* Cu4NiAgAl6 (space group I4/mmm, #139): vdW-DF3-opt2 (remark: doubtful: it includes the strain energy of another functional's geometry) E_mix (ref. Cu2NiAl3 and Cu2AgAl3, both P4/mmm) 35.40 meV atom⁻¹